When MgSiH₂F₈ (P1̄) (orbitals: F H Mg Si) is calculated with r2SCAN+rVV10, the share of Si p at the top of a free layer's filled states is 0.0 %, the share of F s at the bottom of a free layer's empty states is 15 %, the share of F p at the bottom of a free layer's empty states is 4 %, the share of H s at the bottom of a free layer's empty states is 17 %, the share of Mg s at the bottom of a free layer's empty states is 35 % and the share of Si s at the bottom of a free layer's empty states is 10 %.